Formula & System & Theory & Remark & Energy (enthalpy) relative to AbbA BccB stacking [meV per unit cell] \\
\hline
midpoint structure between the AbbA BccB and AbbA CaaC registries of R-stacked bilayer InSe & under a vertical pressure of 1 GPa, sites lettered from the bottom, anions in capitals & HSE06-D3(BJ) on r2SCAN+rVV10 geometries & not checked against measurements; sensitive to the layer spacing, which this method didn't relax & 40.57 \\